When an oxygen substitutional on carbon complexed with a titanium substitutional on silicon in 4H-silicon carbide (4H polytype, charge -1, spin 1/2, on the hexagonal site of C and the quasi-cubic site of Si, about Cs symmetry, nucleus: Si with 4 C at 1.84 to 1.89 Å, 3.32 Å from the atom with the most spin, mean of 2 alike) is calculated with r²SCAN on HSE06 geometries (remark: the isotropic part lacks core polarization), the ²⁹Si Fermi contact term is -22.8 MHz and the anisotropic ²⁹Si hyperfine constant b (A∥ = a + 2b) is -1.53 MHz.

We ran HSE06 ΔSCF on r²SCAN geometries on a hydroxyl's O at interstitial H (charge +1) in amorphous In-Zn-O with In:Zn = 5:1 (remark: a learned potential made the glass; without the cell's charged background, about 0.2 eV higher per unit of positive charge; some sites include a lasting rearrangement of the glass) and found that its average O 1s chemical shift from the mean oxygen binding energy in the defect-free film (28 sites) is 1.55 eV, its O 1s core-level binding energy shift relative to the O average in the defect-free film (minimum over 28 sites) is 1.00 eV, its shift in O 1s core-electron binding energy (ΔCEBE) from the O average of the film without defects, maximum of 28 sites is 2.26 eV, its average O 1s BE shift for the 6 sites with 2 In and 1 Zn nearest neighbors (vs. the O mean in the defect-free film) is 1.67 eV and its avg. ΔBE(O 1s) (17 sites bonded to 3 In, vs. mean O BE of the defect-free film) is 1.54 eV.

We ran r²SCAN+rVV10 on one Kr atom in LaAlO3 in non-crystalline form (at one supercell's bottleneck, with a closest Kr–O contact of 2.66 Å and its centre 1.93 Å from the nearest atom of the empty host) (remark: not checked against measurements; a learned potential made the glass; bonds of the glass change) and found that its activation energy of permeability (peak of the lowest-barrier path across the glass, gas-phase reference) is 3.17 eV, its migration barrier from the lowest-energy site to the highest saddle point on the most favorable path through the glass is 1.92 eV and its zero-point energy correction to the permeation barrier is 0.02 eV.

We ran HSE on interstitial Ar in α-quartz GeO2 (P3121) (in the lowest form on its migration path) (remark: not checked against measurements) and found that its relaxation volume of the defect with charge 0 is 35.4 Å^3.

When P on N's site next to interstitial Ga in wurtzite GaN (P63mc) (charge +3, Cs symmetry, local vibrational mode: the highest of 3, mainly a stretch of Ga-P, in a phonon gap) is calculated with r²SCAN (remark: its lab check passed, but had no case like this), the harmonic wavenumber is 453 1/cm.

When the reaction Rh(CH2CHCH2)(CO)2* → Rh(CH2CHCH2)(CO)* + CO* on Al/Rh-terminated RhAl(110) precovered with 2.0 CH2CHCH2 per nm² (1.01 nm² surface supercell) is calculated with optB88-vdW//rev-vdW-DF2 (remark: the same calculation in rev-vdW-DF2 missed its lab check on clean surfaces' barriers), the barrier height from the adsorbed reactant to the transition state is 0.28 eV, the TS energy vs. gas-phase reactant is -2.51 eV and the transition-state destabilisation relative to the clean surface, both energies referenced to the gas (positive = less stable) is 0.12 eV.

We ran PBE0-D3(BJ)/SMD//B3LYP-D4 on the reaction S(O)2(OH)(OOH) + SiH(OH)(GeH3)2 → H2SO4 + SiH(OH)(GeH3)(OGeH3) in aqueous solution (undissociated solutes at 1 mol L⁻¹ in pure water, no explicit solvent molecules) (remark: checked against only a few measurements) and found that its ΔG of reaction (25 °C) is -455.3 kJ/mol.

We ran DD-RSH-CAM on Fe on Pb's site in Pb2ZrTiO6 (R3m) (on the 3a site with 9 O neighbours at a mean 2.77 Å) (remark: a lower state may be missing; less sure for a partly filled d or f shell; a charge may not be stable; this method missed its lab check) and found that its (0/-) CTL above the VBM is 3.27 eV and its (0/-) CTL below the CBM is 1.15 eV.

We ran r²SCAN on an O atom (bonded to 3 Ga; 2.77 Å from the defect) at an O vacancy holding two H (charge 0; as two H on metals; the missing O was bonded to 3 Ga; nearest metals Ga at 1.9 Å, Ga at 2.0 Å, Ga at 2.1 Å, Ga at 3.7 Å and Ga at 3.9 Å) in amorphous In-Ga-O with In:Ga = 1:5 (remark: such values missed their lab check; a learned potential made the glass) and found that its ¹⁷O quadrupole coupling C_Q (eQV_zz/h) is 7.08 MHz and its η (EFG) is 0.58.

We ran rev-vdW-DF2 on outward diffusion of S at the Si/Ti-terminated Ti5Si3(0001) surface (2.1 S atoms/nm², from its most stable site up to 2.15 Å deep to that on the surface) (remark: not checked against measurements) and found that its overall energy barrier without zero-point correction is 2.76 eV, its ΔE_ZPE (transition state minus initial state) is -0.02 eV and its attempt frequency at 300 °C is 6.8e+12 s⁻¹.

When the V_Ru–I complex in ruthenium monosilicide (Pm-3m) (I coordinated by 8 Si and 6 Ru, vacancy formation energy included, I from HI releasing H2, removed Ru referenced to elemental Ru) is calculated with r²SCAN+rVV10 on rescaled r²SCAN geometries (remark: not checked against measurements), the energy of solution ΔE_sol (ZPE not included) is 9.47 eV and the solution energy including r2SCAN zero-point energy is 9.49 eV.

We ran rev-vdW-DF2 on Si2H6 adsorbed on the Si-terminated (10-12) face of TaSi2 after preadsorption of 3.9 N(CH3)2 species per nm² (1.53 nm² surface supercell) (remark: an adsorbed state may be short-lived) and found that its net Bader charge of the adsorbate is 0.00 e, its adsorption-induced work function change is 0.05 eV and its maximum harmonic vibrational wavenumber of the adsorbate is 2163 1/cm.